First-principles data

With DD-PBE0 on HSE06 geometries, we obtain for a substitutional carbon impurity at the nitrogen site neighboring a substitutional hafnium impurity at the aluminum site in 2H-aluminum nitride (charge -1, spin 1/2, about Cs symmetry, nucleus: Al with 4 N at 1.85 to 1.91 Å, 5.29 Å from the atom with the most spin) (remark: the isotropic part lacks core polarization) an isotropic hyperfine parameter a for ²⁷Al of 32.8 MHz and a b(²⁷Al) = (A$_∥$ − A$_{iso}$)/2 of 1.58 MHz.
With HSE06, we obtain for Ta on Al's site in alpha-Al2O3 in R-3c (charge -3, spin 1/2, about C1 symmetry, nucleus: Al with 3 O at 1.83 to 1.93 Å, 2.54 Å from the atom with the most spin) (remark: this charge is never the stable one; the isotropic part lacks core polarization) an isotropic hyperfine parameter a for ²⁷Al of -17.4 MHz and a b(²⁷Al) = (A$_∥$ − A$_{iso}$)/2 of 4.38 MHz.